DFT results

Within GGA-PBE, Ba2Ge2O5S (space group Pmm2, #25) is found to have a formation energy of -1.74 eV/atom.
Within GGA-PBE, Ga2Al2SbAs3 (space group R3m) is found to have a formation energy of -0.35 eV/atom.
Within LAK, ZnBiS (space group Pnma, #62) (remark: doubtful: it includes the strain energy of another functional's geometry) is found to have a formation energy of -0.41 eV/atom.
Within PW91, CuScO2 (space group P-6m2) (remark: doubtful: it includes the strain energy of another functional's geometry) is found to have a formation energy of -2.10 eV/atom.
Cs2RbBr3 (space group I4/mmm, #139) was studied in SevenNet-l3i5 (machine-learned potential), where its formation energy equals -1.86 eV/atom.
Ga2Al2N3Sb (space group P3m1, #156) was studied in LAK (remark: doubtful: it includes the strain energy of another functional's geometry), where its formation energy equals -0.76 eV/atom.
CsLaZr2Se6 (space group P-6m2, #187) was studied in LAK (remark: doubtful: it includes the strain energy of another functional's geometry), where its formation energy equals -1.43 eV/atom.
Sr2NbTiO6 (space group P4/mmm, #123) was studied in r2SCAN meta-GGA, where its formation energy equals -3.33 eV/atom.
PbZnS2 (space group R-3m, #166) was studied in LAK, where its formation energy equals -0.68 eV/atom.
Within GGA-PBE, HfTi2N2O (space group I4mm, #107) (remark: doubtful: it includes the strain energy of another functional's geometry) is found to have a formation energy of -1.90 eV/atom.
Within PET-OMat-S (machine-learned potential), Fe3PdB2 (space group Fmm2, #42) is found to have a formation energy of -0.13 eV/atom.
Ti4Ni4Si7 (space group I4/mmm, #139) was studied in GGA-PBE, where its formation energy equals -0.71 eV/atom.
Within GGA-PBEsol, ordered GeZr0.5Ti0.5O3 (space group R3m, #160) is found to have a formation energy of -2.39 eV/atom.
Within vdW-DF2, TiTaC2 (space group R-3m, #166) is found to have a formation energy of -0.83 eV/atom.
K3TaNb2O9 (space group Cmmm) was studied in SevenNet-0 (machine-learned potential), where its formation energy equals -2.55 eV/atom.
Within PBE+D3(BJ), ordered Ga1.5Al1.5N2As (space group Cm, #8) (remark: doubtful: it includes the strain energy of another functional's geometry) is found to have a formation energy of -0.57 eV/atom.
Within GGA-PBEsol, ordered InAs0.75Sb0.25 (space group Amm2, #38) is found to have a formation energy of -0.15 eV/atom.
Within PET-MAD-S 1.6 (machine-learned potential), Rb2SnBr3I3 (space group Fmm2, #42) is found to have a formation energy of -1.34 eV/atom.
Within DFT-LDA, PbHgS2 (space group P3m1) is found to have a formation energy of -0.28 eV/atom.
Within GGA-PBE, La4SbBi3 (space group Pm-3m, #221) is found to have a formation energy of -1.11 eV/atom.
Within GGA-PBE, Co3PdSb8 (space group R-3, #148) is found to have a formation energy of -0.14 eV/atom.
NbMoCo (space group Ima2, #46) was studied in PET-OMat-S (machine-learned potential), where its formation energy equals -0.08 eV/atom.
ReMn5Pt2 (space group Amm2, #38) was studied in SCAN (remark: doubtful: it includes the strain energy of another functional's geometry), where its formation energy equals -0.07 eV/atom.
Ga5AlP6 (space group R3, #146) was studied in PET-OMat-S (machine-learned potential), where its formation energy equals -0.45 eV/atom.